Computed values

An interstitial Fe atom (Fe_i) in β-Si3N4 in P63/m, no. 176 (spin-polarized, total moment 2 μB at charge state -2 and 1 μB at charge state -3) was studied in HISS + one-dimensional multiphonon theory with HSE06 coupling (remark: the same atoms are lower as another defect; may be a broken-symmetry spin state; the carrier changes its orbital on the way; the repulsion is overstated; such values missed their lab check badly, and real capture can be far faster), where its electron-capture cross section of the -2 charge state at 300 K, direct multiphonon process equals 5.5e-22 cm².

An interstitial Co atom (Co_i) in monoclinic HfO2 in P21/c, no. 14 (spin-polarized, total moment 1 μB at charge state 0 and 0 μB at charge state -1) was studied in HSE06 + one-dimensional multiphonon theory (remark: a lower electronic state was found; such values missed their lab check badly, and real capture can be far faster), where its electron-capture cross section of the 0 charge state at 300 K, direct multiphonon process equals 2.9e-16 cm², its electron-capture cross section of the 0 charge state at 150 K, direct multiphonon process equals 3.4e-16 cm², its electron-capture cross section of the 0 charge state at 450 K, direct multiphonon process equals 2.6e-16 cm², its electron trapping coefficient at 300 K via direct multiphonon emission, trap charge state 0 prior to capture equals 2.7e-09 cm³/s and its Ea of the electron capture cross section around 300 K, defect initially in charge state 0 equals -0.01 eV.

A Fe dopant on an In site (FeIn) in c-In2O3 (In site, CN = 6 (O), d_avg = 2.19 Å, M = 4 μB (q = +1), 5 μB (q = 0)) was studied in r²SCAN + one-dimensional multiphonon theory with HSE06 coupling (remark: other routes probably dominate; such values missed their lab check badly, and real capture can be far faster), where its electron-capture cross section of the +1 charge state at 300 K, direct multiphonon process equals 1.6e-19 cm².

Within HSE06 + one-dimensional multiphonon theory, the Ge–vacancy pair (GeSi–VSi) in Si-I (net magnetization 0 μB (q = 0), 1 μB (q = -1), metastable geometry for q = -1) (remark: the spin is unsure; from an extrapolated curve; such values missed their lab check badly, and real capture can be far faster) is found to have an electron-capture cross section of the 0 charge state at 300 K, direct multiphonon process of 1e-15 cm², an electron-capture cross section of the 0 charge state at 150 K, direct multiphonon process of 4.8e-16 cm², an electron-capture cross section of the 0 charge state at 450 K, direct multiphonon process of 1.2e-15 cm², an electron trapping coefficient at 300 K via direct multiphonon emission, trap charge state 0 prior to capture of 2.1e-08 cm³/s and an Ea of the electron capture cross section around 300 K, defect initially in charge state 0 of 0.02 eV.

Cr on Zr's site in monoclinic ZrO2 in P21/c (net spin 3 μB at charge -1 and 4 μB at charge -2) was studied in HSE06 + one-dimensional multiphonon theory (remark: one vibration describes it poorly; such values missed their lab check badly, and real capture can be far faster), where its electron-capture cross section of the -1 charge state at 300 K, direct multiphonon process equals 8.8e-18 cm², its electron-capture cross section of the -1 charge state at 150 K, direct multiphonon process equals 2e-18 cm², its electron-capture cross section of the -1 charge state at 450 K, direct multiphonon process equals 1.8e-17 cm², its electron trapping coefficient at 300 K via direct multiphonon emission, trap charge state -1 prior to capture equals 5.9e-11 cm³/s and its Ea of the electron capture cross section around 300 K, defect initially in charge state -1 equals 0.05 eV.

Y on Si's site in alpha-quartz SiO2 in P3221 (net spin 2 μB at charge +1 and 1 μB at charge 0) was studied in r²SCAN + one-dimensional multiphonon theory with HSE06 coupling (remark: it has rearranged away from the named sites; the same atoms are lower as another defect; from an extrapolated curve; other routes probably dominate; such values missed their lab check badly, and real capture can be far faster), where its direct NMP hole capture cross section, 300 K, charge state 0 equals 3.8e-17 cm².

Within DD-r²SCAN + one-dimensional multiphonon theory with HSE06 coupling, a vacancy on the C sublattice (VC) in 4H-SiC in P63mc, no. 186 (C_k site, net magnetic moment 0 μB when the charge is +2 and 1 μB when it is +1) (remark: the carrier changes its orbital on the way; such values missed their lab check badly, and real capture can be far faster) is found to have a direct NMP hole capture cross section, 300 K, charge state +1 of 7.7e-22 cm².

Within HSE06 + one-dimensional multiphonon theory, an interstitial Rh atom (Rh_i) in α-Al2O3 in R-3c, no. 167 (spin-polarized, total moment 1 μB at charge state 0 and 0 μB at charge state -1) (remark: one vibration describes it poorly; depends on where the coupling is taken; such values missed their lab check badly, and real capture can be far faster) is found to have an electron-capture cross section of the 0 charge state at 300 K, direct multiphonon process of 1.4e-14 cm², an electron-capture cross section of the 0 charge state at 150 K, direct multiphonon process of 1.9e-14 cm², an electron-capture cross section of the 0 charge state at 450 K, direct multiphonon process of 1.3e-14 cm², an electron trapping coefficient at 300 K via direct multiphonon emission, trap charge state 0 prior to capture of 2.6e-07 cm³/s and an Ea of the electron capture cross section around 300 K, defect initially in charge state 0 of -0.01 eV.

Within HSE06 + one-dimensional multiphonon theory, a Hg dopant on a Ga site (HgGa) in InGaZnO4 in P2/m, no. 10 (ordered cations, spin moment of 0 μB in the +1 charge state and 1 μB in the 0 charge state) (remark: other routes probably dominate; such values missed their lab check badly, and real capture can be far faster) is found to have an electron-capture cross section of the +1 charge state at 300 K, direct multiphonon process of 8.8e-22 cm², an electron-capture cross section of the +1 charge state at 150 K, direct multiphonon process of 9.9e-23 cm², an electron-capture cross section of the +1 charge state at 450 K, direct multiphonon process of 1.1e-20 cm², an electron trapping coefficient at 300 K via direct multiphonon emission, trap charge state +1 prior to capture of 2e-14 cm³/s and an Ea of the electron capture cross section around 300 K, defect initially in charge state +1 of 0.14 eV.

N on the Ga site (NGa) in wurtzite GaN (net magnetization 0 μB (q = +2), 1 μB (q = +1), metastable geometry for q = +1) was studied in r²SCAN + one-dimensional multiphonon theory with HSE06 coupling (remark: depends on where the coupling is taken; such values missed their lab check badly, and real capture can be far faster), where its direct NMP hole capture cross section, 300 K, charge state +1 equals 3.3e-16 cm².

Within DD-r²SCAN + one-dimensional multiphonon theory with HSE06 coupling, a Hg dopant on a Si site (HgSi) in zinc blende Si0.5Ge0.5 (ordered alloy, total magnetic moment 3 μB for q = +1 and 2 μB for q = 0) (remark: the spin is unsure; such values missed their lab check badly, and real capture can be far faster) is found to have a direct NMP hole capture cross section, 300 K, charge state 0 of 1.5e-14 cm².